Within r2SCAN, orthorhombic Ti5Mo3 (space group #25) is found to have a lattice constant a of 3.176 Å, a length of lattice vector b of 6.357 Å and a unit-cell parameter c of 6.476 Å.